Compound	System	Method	Remark	a_iso(²⁷Al) [MHz]	Axial part b of the aluminum-27 hyperfine interaction (A∥ = A_iso + 2b) [MHz]
alpha-Al2O3	O vacancy neighboring a F dopant on an O site, charge 0, spin 1/2, about C1 symmetry, nucleus: Al with 4 O at 1.84 to 1.97 Å and 1 F at 2.07 Å, 2.62 Å from the atom with the most spin	HSE	the isotropic part lacks core polarization	712	24.8
w-AlN	C dopant on an Al site, charge +2, spin 1/2, about Cs symmetry, nucleus: Al with 4 N at 1.88 to 1.90 Å, 3.37 Å from the atom with the most spin	PBEsol on HSE06 geometries	the isotropic part lacks core polarization	0.61	0.56